With r2SCAN, we obtain for titanium vanadium boride (Ti₃V₂B₆) (Cmmm, #65) an elastic tensor component C44 of 221 GPa, an elastic tensor component C55 of 267 GPa and an elastic tensor component C66 of 224 GPa.

Calculations on B₂S₂O₉ (C2, #5) with r2SCAN+rVV10 yield an elastic tensor component C11 of 190 GPa, an elastic tensor component C12 of 35.7 GPa, an elastic tensor component C13 of 17.5 GPa, an elastic tensor component C22 of 140 GPa, an elastic tensor component C23 of 8.4 GPa and an elastic tensor component C33 of 35.2 GPa.

With r2SCAN, we obtain for SrAgAl₂ intermetallic (Cmcm, #63) an elastic tensor component C11 of 116 GPa, an elastic tensor component C12 of 26.7 GPa, an elastic tensor component C13 of 43.5 GPa, an elastic tensor component C22 of 73.7 GPa, an elastic tensor component C23 of 12.6 GPa and an elastic tensor component C33 of 92.0 GPa.

Calculations on Ba3Pt2Bi4 (C2/m) with r2SCAN+rVV10 yield an elastic tensor component C46 of 2.9 GPa.

With r2SCAN, we obtain for YAg4Si2 (Cmmm) an elastic tensor component C44 of 53.9 GPa, an elastic tensor component C55 of 50.3 GPa and an elastic tensor component C66 of 47.7 GPa.

Calculations on BaAg₂GeSe₃S (P1, #1) with r2SCAN+rVV10 yield an elastic tensor component C44 of 16.6 GPa, an elastic tensor component C55 of 16.0 GPa, an elastic tensor component C66 of 19.2 GPa, an elastic tensor component C14 of -5.1 GPa, an elastic tensor component C15 of 7.8 GPa and an elastic tensor component C16 of -8.3 GPa.

Calculations on indium gallium chromium sulfide (InGa₂CrS₆) (C2/c, #15) with r2SCAN yield an elastic tensor component C11 of 119 GPa, an elastic tensor component C12 of 50.8 GPa, an elastic tensor component C13 of 50.2 GPa, an elastic tensor component C22 of 129 GPa, an elastic tensor component C23 of 55.5 GPa and an elastic tensor component C33 of 134 GPa.

With r2SCAN, we obtain for Mn6N (C2/m) an elastic tensor component C44 of 71.1 GPa, an elastic tensor component C55 of 64.9 GPa, an elastic tensor component C66 of 69.7 GPa, an elastic tensor component C15 of -8.6 GPa, an elastic tensor component C25 of 16.4 GPa and an elastic tensor component C35 of 0.1 GPa.